Q: What does bond-order (force field) give for the (11-20) surface of wurtzite GaAs (P63mc) (8.0 Å film)?
A: The surface energy is 1.08 J/m².
In the lab, GaAs (F-43m) shows a surface energy of 0.76 J/m² (single crystal, (110) face, double cantilever beam).

Task: estimate the DFT (PBE) result for a (110)-oriented tetragonal FeRu surface (#123) (7.3 Å film) (remark: doubtful: it includes the strain energy of another functional's geometry).
Answer: surface energy 3.07 J/m²

Q: What does DFT-LDA give for a (100)-oriented tetragonal SrPtGe3 surface (#107) (4.5 Å film) (remark: doubtful: it includes the strain energy of another functional's geometry)?
A: The surface energy is 0.98 J/m².

Task: estimate the WC result for the (010) surface of SnGe4STe4 (Cm) (8.4 Å film) (remark: doubtful: it includes the strain energy of another functional's geometry).
Answer: surface energy 0.34 J/m²

Task: estimate the rigid-ion Morse (force field) result for a (0001)-oriented α-quartz GeO2 surface (#152) (5.7 Å film).
Answer: surface energy 2.29 J/m²

Q: What does DFT (PBE) give for a (001)-oriented monoclinic Al4GeO8 surface (#12) (7.6 Å film)?
A: The surface energy is 1.28 J/m².

Task: estimate the RPBE result for the (100) surface of VNbO4 (Imm2) (7.9 Å film) (remark: doubtful: it includes the strain energy of another functional's geometry).
Answer: surface energy 0.34 J/m²

Q: What does DFT (PBEsol) give for a (110)-oriented tetragonal ZrAlC2 surface (#123) (6.8 Å film)?
A: The surface energy is 1.29 J/m².

Q: What does DFT (PBEsol) give for a (100)-oriented tetragonal ZrCuSi2 surface (#129) (7.4 Å film)?
A: The surface energy is 2.13 J/m².

Task: estimate the DFT (PBEsol) result for a (110)-oriented cubic TiCo surface (#221) (10.4 Å film).
Answer: surface energy 1.99 J/m²

Q: What does DFT (PBEsol) give for a (11-20)-oriented hexagonal HfMoN2 surface (#187) (5.9 Å film)?
A: The surface energy is 2.47 J/m².

Task: estimate the DFT (PBEsol) result for a (001)-oriented monoclinic WIrO4 surface (#14) (5.2 Å film).
Answer: surface energy 0.79 J/m²

Task: estimate the PET-OMat-S (machine-learned potential) result for a (010)-oriented monoclinic BaGa2As2 surface (#14) (20.2 Å film).
Answer: surface energy 0.68 J/m²

Task: estimate the MACE-MPA-0 (machine-learned potential) result for a (100)-oriented orthorhombic Ru2Ir surface (#71) (5.4 Å film).
Answer: surface energy 2.96 J/m²

Q: What does DFT (PBEsol) give for the (110) surface of CoFe (Pm-3m) (8.0 Å film)?
A: The surface energy is 2.64 J/m².

Q: What does DFT (PBE) give for the (110) surface of Au (Fm-3m) (4.3 Å film) (remark: doubtful: it includes the strain energy of another functional's geometry)?
A: The surface energy is 0.89 J/m².
In the lab, Au (Fm-3m) shows a mean surface energy of 1.41 J/m² (near melting point).

Q: What does PET-OMat-S (machine-learned potential) give for a (11-20)-oriented trigonal Si3CGe2 surface (#156) (7.2 Å film)?
A: The surface energy is 0.58 J/m².

Q: What does r2SCAN meta-GGA give for a (11-20)-oriented hexagonal AuCuSn2 surface (#187) (6.3 Å film) (remark: doubtful: it includes the strain energy of another functional's geometry)?
A: The surface energy is 0.82 J/m².

Task: estimate the PET-OMat-S (machine-learned potential) result for a (100)-oriented tetragonal Ni2B surface (#140) (7.4 Å film).
Answer: surface energy 2.68 J/m²

Task: estimate the DFT (PBE) result for a (11-20)-oriented rhombohedral ordered Cd0.5Hg0.5S surface (#160) (4.2 Å film).
Answer: surface energy 0.20 J/m²

Task: estimate the AM05 result for the (11-20) surface of ScCu2AlO4 (P-3m1) (7.5 Å film) (remark: doubtful: it includes the strain energy of another functional's geometry).
Answer: surface energy 1.15 J/m²

Task: estimate the DFT (PBE) result for a (100)-oriented orthorhombic ordered RuGe0.5Si0.5 surface (#31) (8.9 Å film) (remark: doubtful: it includes the strain energy of another functional's geometry).
Answer: surface energy 1.84 J/m²

Task: estimate the WC result for a (11-20)-oriented rhombohedral InGaS3 surface (#161) (12.7 Å film) (remark: doubtful: it includes the strain energy of another functional's geometry).
Answer: surface energy 0.31 J/m²

Task: estimate the DFT (PBE) result for a (111)-oriented cubic NiSi2 surface (#225) (15.6 Å film) (remark: doubtful: it includes the strain energy of another functional's geometry).
Answer: surface energy 0.99 J/m²

Q: What does revTPSS give for the (11-20) surface of Ga5P3As2 (R3m) (7.8 Å film) (remark: doubtful: it includes the strain energy of another functional's geometry)?
A: The surface energy is 0.66 J/m².

Task: estimate the PET-OMat-S (machine-learned potential) result for a (100)-oriented tetragonal LaBiOSe2 surface (#129) (6.2 Å film).
Answer: surface energy 0.57 J/m²

Task: estimate the DFT (PBEsol) result for the (110) surface of ZnCdO2 (P4/mmm) (6.8 Å film).
Answer: surface energy 0.54 J/m²

Q: What does DFT-LDA give for a (11-20)-oriented WC-type WN surface (8.6 Å film) (remark: doubtful: it includes the strain energy of another functional's geometry)?
A: The surface energy is 2.31 J/m².

Q: What does PET-OMAD-S (machine-learned potential) give for a (111)-oriented antifluorite Mg2Ge surface (11.0 Å film)?
A: The surface energy is 0.64 J/m².

Task: estimate the SevenNet-l3i5 (machine-learned potential) result for the (11-20) surface of AlGaO3 (R3c) (4.9 Å film).
Answer: surface energy 1.44 J/m²

Q: What does MACE-MPA-0 (machine-learned potential) give for a (100)-oriented orthorhombic TiNbO4 surface (#44) (3.9 Å film)?
A: The surface energy is 0.36 J/m².

Q: What does DFT (PBE) give for a (11-20)-oriented rhombohedral Sn4C3Ge surface (#160) (9.4 Å film)?
A: The surface energy is 0.87 J/m².